Calculated properties

Li1 P3 Si2 (#44), +0.75% shear deformation between [001] and [100]; r2SCAN meta-GGA (remark: without LO-TO splitting); highest zone-center phonon frequency: 526 cm-1
AlBP2 (P-4m2), -1% biaxial strain in the (001) plane; HSE06 hybrid DFT; calculated band gap: 1.25 eV
Co2Al2Ge (cobalt aluminum germanide) (#164); SevenNet-0 (machine-learned potential); bulk modulus: 130 GPa
Eu2PdPtGe6 (europium palladium platinum germanide) (#38); optB86b-vdW+U+SOC; net magnetic moment: 1.39 μB/atom